Computed values

At the mBJ level, orthorhombic SrZrO3 (Imma) shows a calculated min. direct gap of 4.629 eV.